{"formula": "O vacancy with one H inside, in amorphous InGeO (cation ratio In:Ge = 5:1)", "case": "charge: +1, H–Ge bond: 1.53 Å, H–In bond: 2.43 Å, nearest O to H: 2.37 Å", "xc": "r2SCAN meta-GGA", "remark": "a learned potential made the glass; this method's wavenumbers just missed their lab check", "highest harmonic vibrational frequency of H [cm-1]": 2103, "Bader atomic charge of H [e]": -0.36}
{"formula": "amorphous ZnSnO3", "case": "reaction Zn-O + NH3 → Zn-NH2 + H-O of one molecule with one Zn-O bond, at one 2.1 Å bond picked as typical, with the attacked Zn bonded to 6 O, and the leaving O to 3 Zn and 1 Sn at angles of 89°, 107° and 148° to the bond", "xc": "rev-vdW-DF2 on r2SCAN+rVV10 geometries", "remark": "the same calculation in r2SCAN+rVV10 missed its lab check on reaction energies; a learned potential made the glass; other bonds change too; the search is unsure in glasses with a metal; the energy may include a settling of the glass", "ΔE_rxn (vs. free molecule + empty glass, negative = favourable) [eV]": 1.82}
{"formula": "the aqueous cleavage of the Si-N bond of Si(NH2)(OH)2-NH2 (a cluster model of silicon nitride) by HF2⁻ with NH4⁺", "case": "3 further explicit waters, etchant at 1 mol/L, its parts already together, associative path", "xc": "LC-ωPBE-D3(BJ)/SMD//B3LYP-D4", "remark": "this method missed its lab check; ωB97M-V's Si-N barriers are far below those from measured etch rates", "activation free energy at 25 °C (largest rise from the reactants or any earlier minimum) [kJ mol⁻¹]": 23.9, "log10 of the Eyring rate constant per bond (s⁻¹) at 25 °C and 1 M preassociated etchant": 8.6}
{"formula": "reactant complex of the gas-phase abstraction MoH2(EtCp)2 + OH → MoH2(cyclo[C(CHCH3)CHCHCHCH])(EtCp) + H2O", "case": "2S+1 = 2", "xc": "PBE0-D3(BJ)//ωB97X-D3(BJ)", "remark": "not checked against measurements", "298 K enthalpy referenced to the isolated reactants [kJ mol⁻¹]": -132.3}
{"formula": "amorphous indium zinc oxide with an atomic In:Zn ratio of 1:1", "case": "O atom (bonded to 4 Zn at 1.93 to 2.11 Å), quenched structure 5, no defects", "xc": "r2SCAN meta-GGA", "remark": "such values missed their lab check; a learned potential made the glass", "nuclear quadrupole coupling constant C_Q of ¹⁷O [MHz]": -3.79, "asymmetry ηQ of the quadrupole coupling tensor": 0.26}
{"formula": "Pca2_1 ZrO2(111) ferroelectric capacitor with Cr(111) electrodes under short-circuit boundary conditions", "case": "abrupt single-domain model, 6 cation planes across the film, bcc Cr lattice-matched to the film by strain, cubic fluorite as the polarization reference", "xc": "r2SCAN+rVV10", "remark": "not checked against measurements; the electrode is strained by up to 6.5%; an electrode reconstructed; sensitive to spin", "electric displacement field at the center of the film [μC/cm²]": 39.7}
{"formula": "gaseous Zr(OEt)", "case": "name: ethoxozirconium", "xc": "G0W0@ωB97X-D3(BJ)//ωB97X-D3(BJ)", "remark": "not checked against measurements", "binding energy of occupied level 7 counted down from the HOMO, degenerate levels counted once [eV]": 16.2, "binding energy of occupied level 8 counted down from the HOMO, degenerate levels counted once [eV]": 16.5, "binding energy of occupied level 9 counted down from the HOMO, degenerate levels counted once [eV]": 20.6, "binding energy of occupied level 10 counted down from the HOMO, degenerate levels counted once [eV]": 24.2, "binding energy of occupied level 11 counted down from the HOMO, degenerate levels counted once [eV]": 30.3, "binding energy of occupied level 12 counted down from the HOMO, degenerate levels counted once [eV]": 36.5}
{"formula": "ligand-exchange intermediate for WBr5(g) + AlH(CH3)2(g) → WHBr4(g) + Al(CH3)2Br(g)", "case": "doublet, with both the old and the new bonds, off the path", "xc": "ωB97X-D3(BJ) (ωB97X-V for some structures)", "S − S(separated reactants) at 298 K and 1 bar [J/(mol K)]": -178.5}
{"formula": "(100) HfF4 surface", "case": "ligand transfer F* + Zn(C2H5)2 → C2H5* + ZnF(C2H5), which hands C2H5 to a top Hf atom (originally bonded to 6 F), cell area 1.52 nm²", "xc": "r2SCAN+rVV10", "ΔZPE of activation from the adsorbed state [eV]": -0.01, "ΔZPE‡ (separated reactants → TS) [eV]": 0.02, "ZPE correction to E_ads before reaction [eV]": 0.03, "change in zero-point energy from the separated reactants to the separated products [eV]": 0.00}
{"formula": "gaseous ScH(iPr)2", "case": "name: hydridodiisopropylscandium", "xc": "r2SCAN-D4//ωB97X-D3(BJ)", "remark": "not checked against measurements", "VIE [eV]": 7.20, "adiabatic ionization energy (AIE) [eV]": 6.78, "adiabatic electron affinity (AEA) for forming the rearranged anion [eV]": 0.46, "anion VDE (rearranged anion structure) [eV]": 0.89}
{"formula": "rutile stannic oxide", "sg": "P42/mnm", "case": "missing O atom, overall spin moment 1 μB when the defect charge is +1, 0 μB when it is 0", "xc": "DD-r2SCAN", "(+/0) donor level above the valence band [eV]": 3.13, "(+/0) donor level below the conduction band [eV]": 0.85}
{"formula": "α-cristobalite SiO2(101) slab bearing 4.9 single silanols (≡Si-OH) per square nanometer of surface", "case": "band of the torsion of OH bonded to Hf (one mode per cell) at the reacting site after the step O-HfI3* + H2O → O-HfI2(OH)* + HI (earlier: HfI4 binds at O-H and loses I as HI), simulation cell of 1.6 nm²", "xc": "r2SCAN+rVV10", "remark": "the product may have lower forms; less sure, as it couples to atoms that were held", "weight of the assigned motion in the band [%]": 77}
{"formula": "alpha-aluminum oxide", "sg": "R-3c", "case": "Al self-interstitial, N↑ − N↓ equivalent to 0 μB at q = -1 and 1 μB at q = -2, higher-lying local minimum at q = -1", "xc": "r2SCAN meta-GGA", "remark": "this method missed its lab check", "(−/2−) double acceptor level above the valence band [eV]": 6.58, "(−/2−) double acceptor level below the conduction band [eV]": 0.57}
{"formula": "Si0.5Ge0.5(100) surface with OH on the dimer Si and H on the dimer Ge, in a zigzag pattern along each row", "case": "band of the O-H stretch of hydrogen-bonded OH bonded to Si (2 modes per cell) at the reacting site after the step O-H* + MoO2Cl2 → O-MoO2Cl* + HCl, simulation cell of 1.2 nm²", "xc": "rev-vdW-DF2", "remark": "not checked against measurements; one random arrangement of the alloy; the product may have lower forms", "out-of-plane IR intensity per cell [km/mol]": 38}
{"formula": "gas-phase ligand-exchange reaction InH(CH3)2 + SiH4 → InH2(CH3) + SiH3CH3", "xc": "CCSD(T)//ωB97X-D3(BJ)", "remark": "not checked against measurements; its basis overbinds saddles with such heavy atoms, so the barrier is probably too low", "activation enthalpy ΔH‡ at 298 K for the singlet pathway from isolated reactants [kJ mol⁻¹]": 121.0}
{"formula": "Si-terminated NbSi2(10-12) with 9.1 Cl per nm² preadsorbed plus a further adsorbed Cl atom", "case": "A = 1.53 nm²", "xc": "optB88-vdW//rev-vdW-DF2", "remark": "the same calculation in rev-vdW-DF2 missed its lab check on clean surfaces; the surface itself rearranges; the layer rearranges into a higher form than its reference, and a lower one may exist; the layer has a lower arrangement that the search missed; the search may have missed a lower arrangement of the layer; may include a further rebuilding of the surface", "adsorption energy (negative values indicate binding) [eV]": -3.47, "change in adsorbate binding energy from the clean surface (positive = weakened, negative = strengthened) [eV]": 0.21}